First-principles data

Within HSE06+SOC, FePSe in P21/c is found to have an intrinsic charge-carrier density (ni, 600 K) of 3.1e+16 per cm³ and an intrinsic charge-carrier density (ni, 900 K) of 1.4e+18 per cm³.

BaYSe2F in P4/mmm was studied in r2SCAN+SOC, where its intrinsic charge-carrier density (ni, 900 K) equals 2.1e+14 per cm³.

Within r2SCAN+SOC, SrP2 in P21/c (remark: The undoped crystal's own electrons and holes change the coefficient by 10 μV/K or more up to 10¹⁸ per cm³ at 900 K, and the second set's often at heavier doping and lower temperature too. Those values hang on the gap, and on giving electrons and holes the same relaxation time. r2SCAN usually makes a gap too narrow. HSE06 gives these bands a gap of 1.44 eV) is found to have an intrinsic charge-carrier density (ni, 600 K) of 3.2e+15 per cm³ and an intrinsic charge-carrier density (ni, 900 K) of 2.2e+17 per cm³.

tetragonal TlSe was studied in r2SCAN+SOC (remark: The undoped crystal's own electrons and holes change the coefficient by 10 μV/K or more up to 10¹⁸ per cm³ at 300 K, up to 10¹⁹ at 600 K and up to 10²⁰ at 900 K, and the second set's often at heavier doping and lower temperature too. Those values, of which some even have their sign reversed, hang on the gap, and on giving electrons and holes the same relaxation time. r2SCAN usually makes a gap too narrow. HSE06 gives these bands a gap of 0.44 eV), where its intrinsic charge-carrier density (ni, 300 K) equals 7.7e+17 per cm³, its intrinsic charge-carrier density (ni, 600 K) equals 7.7e+18 per cm³ and its intrinsic charge-carrier density (ni, 900 K) equals 2.3e+19 per cm³.